First-principles data

crystal; space group; case; experiment; method; remark; result
HfPtS4; P2/m; -3.6% biaxial strain in the (100) plane; -; PBE0@PBE; -; calculated E_g 1.59 eV
C2 Hf4 N3 Zr1; Imm2, #44; -; -; vdW-DF-cx; -; calculated E_g 0.00 eV
Al1 Gd1 Hg1; P63/mmc, #194; -; -; MACE-MPA-0 (machine-learned potential); -; compression modulus 63 GPa
TiTa2Nb2Ru5; P4/mmm; at 2.5 GPa; -; PBE; -; atomic volume 15.6 A^3/atom
Au3Cl2Br; I4/mmm; -; -; PBE; -; formation enthalpy 0.12 eV/atom
Hf2 La1 Na1 O6; I-42m, #121; (110)-plane biaxial strain: +1%; -; PBE; -; "directionally averaged hole effective mass (harmonic mean) 1.287 m_e; strain-induced change in total energy 2.794 meV per atom; mean in-plane normal stress in the tension-positive convention 3.454 GPa"
Mg3FeSi2O8; Pmc21; -; -; PBEsol; -; atomic volume 10.5 A^3/atom
α-quartz germania; P3121, #152; uniaxially strained by -0.75% along [11-20]; unstrained GeO2 (hexagonal, quartz type, P3121): band gap 6.6 eV; LDA; -; calculated E_g 3.08 eV
cubic CsGeBr3; Pm-3m; -; -; PBEsol; -; atomic volume 33.2 A^3/atom
As2 F12 K1 Tl1; P-1, #2; -; -; HSE06@PBE; -; calculated E_g 5.98 eV
N1 Se1 Ta1; C2/m, #12; -; -; r²SCAN; -; formation enthalpy -0.86 eV/atom
Sb2 Se2 Sn1 Te2; -; isolated sheet, ε_xx = +3.2%, other strain components zero, x ∥ shortest lattice vector; -; RPBE; doubtful; CBM depth below vacuum 4.54 eV
HfSi4C5; R3m; -; -; TPSS; doubtful; directionally averaged hole effective mass (harmonic mean) 1.375 m_e
Ag1 Nb2 Ni3; R-3m, #166; -; -; MS2; doubtful: it includes the strain energy of another functional's geometry; formation enthalpy 0.09 eV/atom
ordered Hf0.5Zr0.5Mo2N3; P312, #149; (0001)-plane biaxial strain: +0.5%; -; r²SCAN; -; (0001) out-of-plane strain -0.262 %
ordered Cd0.25Mg0.5Zn0.25S0.75Se0.25; Cm, #8; -; -; r²SCAN; -; "shortest S–X distance (X in the first shell) 2.364 Å; distance from S to its farthest first-shell neighbor 2.549 Å"